Task: estimate the HSE06 hybrid DFT result for TiMo4Ge3 in I4/mmm, no. 139.
Answer: stiffness matrix element C33 315.4 GPa, stiffness matrix element C44 74.33 GPa, Hill-averaged Poisson ratio 0.326, longitudinal wave velocity of the polycrystalline aggregate 5.744 km/s, v_t (polycrystal) 2.919 km/s and Debye temperature derived from elastic moduli 394.1 K

Q: What does SevenNet-0 (machine-learned potential) give for MnFe5Ni6 in Cmmm, no. 65?
A: The minimum optical phonon frequency ω_min at the Γ point (imaginary modes negative) is 94.84 cm⁻¹.

Task: estimate the PET-OMAD-S+D3(BJ) (machine-learned potential) result for CaCuAuGeS4 in C2.
Answer: mean atomic volume 19 Å³/atom

Q: What does r2SCAN meta-GGA give for CsRbPdH4 in I-4m2 (remark: doubtful)?
A: The reciprocal of the direction-averaged inverse hole effective mass is 6.907 m₀.

Task: estimate the r2SCAN meta-GGA result for Hf4CN3 in C2/c, no. 15.
Answer: mean atomic volume 12 Å³/atom

Q: What does PBEsol+SOC give for MnPt6Ni in P4/mmm?
A: The magnetic moment is 0.6 μB per atom.

Q: What does r2SCAN meta-GGA give for VCrFe4Pt18 in I4/mmm, no. 139 ((001) in-plane biaxial strain of -2.4%) (remark: not the ground state)?
A: The mean atomic volume is 14 Å³/atom.

Task: estimate the PBEsol+D3 result for Mg2ZnO3 in P-3m1, no. 164.
Answer: calculated E_gap 3.1 eV

Q: What does PET-OMAD-S (machine-learned potential) give for Ag2ZnGeSe3Te in Ama2, no. 40?
A: The isotropic shear modulus μ (Hill approximation) is 13.67 GPa, the isotropic Young's modulus in the Voigt–Reuss–Hill (VRH) scheme is 37.73 GPa, the highest Γ-point phonon frequency of the simulation cell is 238.8 cm⁻¹, the energy relative to the Cm ordering is 32.23 meV per atom, the Hill-averaged Poisson ratio is 0.380 and the longitudinal wave velocity of the polycrystalline aggregate is 3.487 km/s.

Task: estimate the r2SCAN meta-GGA result for MnIrCoAl in F-43m, no. 216.
Answer: magnetic moment 1.0 μB per atom

Task: estimate the GW (G0W0 from HSE06) result for carbon disulphide in Cmce, no. 64 (under an applied pressure of 4 GPa).
Answer: calculated min. direct gap 4.196 eV

Task: estimate the r2SCAN meta-GGA result for Ca2AlCrF10 in P-1 (at 6 GPa).
Answer: mean atomic volume 12 Å³/atom